rev-vdW-DF2//r²SCAN+rVV10 run on model SiOCH: methylated a-SiO2, 2.8 Si-CH3 nm⁻², 1.4 OH nm⁻², reaction [C5H9O2]* + Ru(tmm)(CO)3 → [C5H9O2]Ru(tmm)(CO)2* + CO (Ru(tmm)(CO)3 = tricarbonyl(trimethylenemethane)ruthenium) at a full inhibitor layer of pivalic acid (bound by tBuCOOH + OH* → C5H9O2* + H2O; 0.7 per nm²), 1.45 nm² cell (remark: not checked against measurements; an unconfirmed saddle; one patch of a glass that a learned potential made; the slab may have a lower form) finished: ETS − E(separated reactants) = 1.72 eV, surface reaction barrier starting from the adsorbed state = 2.21 eV